Formula  Case  Method  Remark  Result
low-density amorphous InGaZnO4 (5.53 g/cm³)  Zn atom (with a share of the trapped electrons; neighbours O at 1.96 and 2.01 Å; nearest metal Ga at 2.51 Å; 1.53 Å from the defect) at an O vacancy (charge 0; the missing O was bonded to 1 In, 2 Ga and 1 Zn; nearest metals Zn at 1.5 Å, Ga at 1.7 Å, Ga at 2.3 Å, In at 2.4 Å and Ga at 3.7 Å)  HSE06 on r²SCAN geometries  such values missed their lab check; a learned potential made the glass  nuclear quadrupole coupling constant C_Q of ⁶⁷Zn 34.9 MHz; EFG tensor asymmetry 0.39
amorphous mixed oxide of indium, gallium and zinc in the atomic proportions 1:3:2  Zn atom (bonded to 4 O at 1.90 to 1.98 Å), sample 1, generated by quenching, no defect introduced  r²SCAN with semicore states  such values missed their lab check; a learned potential made the glass  nuclear quadrupole coupling constant C_Q of ⁶⁷Zn -15.8 MHz
amorphous mixed oxide of indium, gallium and zinc in the atomic proportions 1:1:2  Zn atom (bonded to 5 O at 1.98 to 2.12 Å), sample 6, generated by quenching, no defect introduced  r²SCAN with semicore states  such values missed their lab check; a learned potential made the glass  nuclear quadrupole coupling constant C_Q of ⁶⁷Zn 24.4 MHz